Calculated properties

[DFT-r2SCAN] cubic NaRa₂O₆Br (space group Fm3̄m, cubic): theoretical lowest direct bandgap = 1.347 eV
[DFT-HSE06] tetragonal Na₂ZnSiTe₄ (space group I4̄, tetragonal): theoretical lowest direct bandgap = 2.561 eV
[DFT-PBEsol] hexagonal CsCdSb (space group P6₃/mmc, hexagonal) (remark: doubtful: the gap is so narrow that the bands may be crossed or inverted): theoretical lowest direct bandgap = 0.081 eV
[mBEEF] MgPb2SnTe4 (space group C2/m): theoretical lowest direct bandgap = 0.799 eV
[DFT (LDA)] monoclinic Au₂HfCl₂Br₄ (space group C2/m, monoclinic): theoretical lowest direct bandgap = 1.386 eV
[MS2] tetragonal CdIn₂O₄ (space group P4̄2m, tetragonal): theoretical lowest direct bandgap = 0.922 eV
[evGW@r2SCAN] monoclinic InScGaAl₂N₅ (space group Cm, monoclinic): theoretical lowest direct bandgap = 3.630 eV
[DFT-PBEsol] tetragonal TiSiC₂ (space group P4̄m2, tetragonal), uniaxial strain ε = -1.5% along [110]: theoretical lowest direct bandgap = 0.340 eV